Computed values

Task: estimate the HSE06 result for tetragonal GaZn2La3 (P4/mmm).
Answer: calculated bandgap 0.00 eV

Q: What does OFR2 give for PtV2Si2 (P4/mbm) (on the lattice of PtNi2Si2)?
A: The near-Fermi-level density of states (DOS, window half-width ≈ 0.2 eV) is 0.717 states/eV per atom.

Task: estimate the PBEsol result for K2NiF4-type SnBa2O4 (+1% uniaxial strain along [001], other dimensions held).
Answer: strain energy 0.903 meV/atom and stress along the uniaxial loading direction (positive for tension) 1.927 GPa

Task: estimate the LDA result for monoclinic AsOF (P2_1) (remark: doubtful: it relaxed to a cell whose proportions differ from the given one's by over 8%; without LO-TO splitting).
Answer: ω_max(Γ) 697 1/cm

Task: estimate the r²SCAN+SOC result for tetragonal GaAlTl2S4 (I-42m).
Answer: average volume per atom 24.8 Å³/atom

Q: What does HSE06 give for hexagonal PbMn3 (P6_3/mmc) (remark: doubtful)?
A: The min. optical phonon freq. at Γ (imag. as negative) is 66.47 1/cm.

Task: estimate the PBEsol result for Mg2CuAlSe4 (I-42m) (-3% biaxial strain in the (100) plane) (remark: without LO-TO splitting).
Answer: ω_max(Γ) 356 1/cm

Q: What does LDA give for tetragonal WTa5 (P4/mmm)?
A: The near-Fermi-level density of states (DOS, window half-width ≈ 0.2 eV) is 1.163 states/eV per atom.

Q: What does PBEsol give for monoclinic LiNa5O6 (Cm)?
A: The Γ-point frequency of the computational cell's topmost phonon branch is 859.1 1/cm.

Task: estimate the revTPSS result for rhombohedral ZnPt3CaSr (R3m) (at 10 GPa).
Answer: average volume per atom 17.5 Å³/atom

Q: What does r²SCAN+D3(BJ) give for triclinic Si2MoWO10 (P-1)?
A: The average volume per atom is 12.3 Å³/atom.

Task: estimate the PBEsol+SOC result for tetragonal CrCo2S4 (P-42m).
Answer: near-Fermi-level density of states (DOS, window half-width ≈ 0.4 eV) 0.758 states/eV per atom, maximum local spin moment 0.808 μ_B and maximum absolute m_orb over all atomic sites 0.027 μ_B

Q: What does HSE06 give for KRb2InCl6 (R-3) (on the lattice of Cs2KInCl6)?
A: The calculated Eg^dir is 5.140 eV.

Task: estimate the HSE06 result for MgSnHg2S4 (I-42m) (remark: without LO-TO splitting).
Answer: ω_max(Γ) 320 1/cm

Q: What does PET-MAD-S 1.6 (machine-learned potential) give for Hf4RhAu (P4/mmm) (remark: without LO-TO splitting)?
A: The ω_max(Γ) is 159 1/cm.

Q: What does rev-vdW-DF2 give for orthorhombic CdCu (Pnma) (remark: doubtful: it includes the strain energy of another functional's geometry)?
A: The E_form is 0.06 eV atom⁻¹.

Task: estimate the r2SCAN result for tetragonal Ni3Au2 (I4/mmm) (at 3 GPa).
Answer: near-Fermi-level density of states (DOS, window half-width ≈ 0.2 eV) 0.962 states/eV per atom, spin polarization near the Fermi level -64.41 % and maximum local spin moment 0.697 μ_B

Task: estimate the PBEsol result for Ca2Zn3CdSe4Te2 (P1).
Answer: min. optical phonon freq. at Γ (imag. as negative) 39.87 1/cm, mean clamped-ion dielectric constant 7.745 and polarization-averaged long-wavelength refractive index 2.783

Task: estimate the r2SCAN result for tetragonal Cu3NiY4 (P4/mmm).
Answer: E_form -0.26 eV atom⁻¹

Task: estimate the r2SCAN result for V2Pd (P4/nmm).
Answer: 300 K lattice-scattering resistivity in the basal plane 19.39 μΩ cm, e-ph resistivity at 300 K (I ∥ c) 68.19 μΩ cm, electron-phonon coupling parameter 0.581 and electronic mean free path ℓ at 300 K 4.684 nm

Task: estimate the PET-OMat-S (machine-learned potential) result for In3GaAlN5 (R3m) (-3% biaxial strain in the (10-10) plane).
Answer: min. optical phonon freq. at Γ (imag. as negative) 53.58 1/cm

Task: estimate the evGW@r²SCAN result for rhombohedral AgNaF6 (R-3) (+2% uniaxial strain along [1-100], other dimensions held).
Answer: calculated Eg^dir 6.861 eV

Q: What does HSE06 give for tetragonal In5AuLa (P4/mmm)?
A: The min. optical phonon freq. at Γ (imag. as negative) is 56.42 1/cm.

Task: estimate the PBEsol result for Sc2WC2 (C2/c).
Answer: average volume per atom 13.7 Å³/atom

Q: What does r²SCAN+D3(BJ) give for cubic AgCs3Br4 (Pm-3m)?
A: The calculated bandgap is 1.98 eV.

Q: What does SCAN+rVV10 give for trigonal RhCdTlCl6 (P312) (+0.5% biaxial strain in the (10-10) plane)?
A: The strain energy is -0.003 meV/atom and the direction-averaged in-plane stress σip (positive for tension) is 0.112 GPa.

Q: What does PBEsol give for triclinic CdZn3Be2Se4Te2 (P1)?
A: The mean clamped-ion dielectric constant is 7.618 and the polarization-averaged long-wavelength refractive index is 2.760.

Q: What does PBEsol give for tetragonal MgCd4S5 (I-4m2)?
A: The calculated bandgap is 1.35 eV.

Q: What does r2SCAN give for rhombohedral Al7P2As3Sb2 (R3m)?
A: The average electron effective mass is 0.34 m0.

Task: estimate the r2SCAN result for cubic AlAg2Ti (Fm-3m).
Answer: E_form -0.07 eV atom⁻¹

Task: estimate the r²SCAN+D3(BJ) result for triclinic Nb2O2I3Br (P1).
Answer: avg. distance from I to its 2 NNs 2.852 Å

Q: What does r2SCAN give for Zr3TaC2N2 (R-3m) (+1.5% biaxial strain in the (0001) plane) (remark: without LO-TO splitting)?
A: The ω_max(Γ) is 639 1/cm.